Calculated properties

When a 4-atom W nanocluster on a single-layer 1T-PtSe<sub>2</sub> nanosheet (unreacted with the surface) is calculated with r2SCAN+rVV10 (remark: this method missed its lab check; rests on an intact structure that is metastable against reacting with the surface; the flat form isn't level), the energy of the heaped or upright form less the flat-lying form is -0.75 eV. We ran rev-vdW-DF2 on cyclo[CH(SiCl<sub>3</sub>)CHCHCHCH](ads) → cyclo[CH(SiCl<sub>2</sub>)CHCHCHCH](ads) + Cl(ads) on the Ni-terminated (100) surface of δ-Ni<sub>2</sub>Si, indexed with b < a < c (remark: not checked against measurements) and found that its reaction energy E<sub>rxn</sub>, non-interacting separate adsorbates is -1.19 eV. When the gas-phase ion-pair formation e⁻ + MoCl3(NMe2) → MoCl3⁻ + NMe2⁺ + e⁻ is calculated with r2SCAN-D4//ωB97X-D3(BJ) (remark: not checked against measurements; a ground state's spin is unsure; the ion is taken intact, though it has a lower isomer), the 0 K thermochemical threshold energy is 9.16 eV. When the recoil ejection of Br from the surface of dimerized Si(100) (2×1) with a single Br chemisorbed on every dimer atom (kick along the outward normal to the Br atom, which has 1 Br-Si bond to the surface and is outermost, 1.18 nm² cell at 0 K) is calculated with r²SCAN (remark: Bader's method divides the host's own bonds unreliably), the mean Bader charge on the bonded Si neighbors before the kick is 0.59 e. We ran RPBE//r2SCAN+rVV10 on the vacancy left by removing a top Al atom (originally bonded to 4 F and 2 O) and 3 F on non-crystalline AlOF (in a rebuilt form of the surface, 1.39 nm² cell) (remark: not checked against measurements; one site of one small amorphous model) and found that its change in energy once the other metal atoms can change sites is -0.27 eV. We ran rev-vdW-DF2//r2SCAN+rVV10 on Mo(C6H6)2 adsorbed on a full inhibitor layer of acetic acid (bound by AcOH + OH* → C2H3O2* + H2O; 3.4 per nm²), less one molecule per cell, on a-SiO<sub>2</sub> with an OH site density of 4.1 sites/nm² (1.45 nm² cell) (remark: not checked against measurements; a structure isn't fully relaxed; one patch of a glass that a learned potential made; the slab has a lower form) and found that its E<sub>ads</sub> of the molecule (negative = bound) is -0.50 eV. We ran DLPNO-CCSD(T)/CBS//B3LYP-D4 plus ωB97M-V/SMD solvation with no outer waters and a literature proton hydration energy on C<sub>2</sub>H<sub>3</sub>N<sub>3</sub>(aq) ⇌ H⁺(aq) + C<sub>2</sub>H<sub>2</sub>N<sub>3</sub>⁻(aq) (ligand, in any protonation state: 1,2,4-triazole) (remark: the same calculation in ωB97M-V/SMD missed its lab check; the method's mean absolute error on like measurements is 3.2 log units) and found that its negative base-10 logarithm of the acid dissociation constant at 25 °C is 14.4. When an O atom (bonded to 3 In and 1 Zn; 3.87 Å from the defect) at interstitial H (charge +1; as a hydroxyl; nearest metals In at 2.6 Å, In at 2.6 Å, Zn at 2.7 Å, Zn at 2.8 Å and Zn at 3.0 Å) in amorphous oxide of In and Zn in the atomic ratio 2:1 is calculated with LAK on r2SCAN geometries (remark: such values missed their lab check; a learned potential made the glass; includes a lasting rearrangement of the glass; the sign means little, as η is near 1), the C_Q (e²qQ/h) of ¹⁷O is -2.88 MHz. We ran PBEsol on antipolar Pbca HfO<sub>2</sub> co-doped with 3.12% Al and 3.12% Gd on the cation sublattice and charge-compensated by 1.56% vacancies on the O sublattice (stress-free, one quasi-random Hf30AlGdO63 cell) (remark: not checked against measurements) and found that its E − E_Pca2_1 is -17.4 meV per formula unit. We ran r2SCAN on r2SCAN+rVV10 geometries on the reaction Si-O + NH3 → Si-NH2 + H-O of one molecule with one Si-O bond in non-crystalline Al<sub>2</sub>SiO<sub>5</sub> (at one 1.66 Å bond picked as typical, with the attacked Si bonded to 4 O, and the leaving O to 1 Si and 2 Al at angles of 106° and 116° to the bond) (remark: not checked against measurements; a learned potential made the glass; other bonds change too; the search is unsure in glasses with a metal) and found that its energy of the pre-reaction complex relative to the gas-phase molecule and the bare glass is -0.42 eV. When wurtzite Al0.75Sc0.25N with Ga on 33.3% of the cation sites (stress-free, one quasi-random Al20Ga16Sc12N48 cell) is calculated with HSE06 (remark: the same calculation in r2SCAN+rVV10 missed its lab check), the k<sub>t</sub>^2 is 10.6 %. We ran ωB97M-V with measured sublimation enthalpies on the reaction Ru(tmm)(CO)3(g) + 2 N2H4(g) → Ru(s) + 4 HCN(g) + 3 CO(g) + 5 H2(g) (tmm: trimethylenemethane) (remark: this method missed its lab check) and found that its change in enthalpy on reaction, ΔH, at 298 K is 4.14 eV.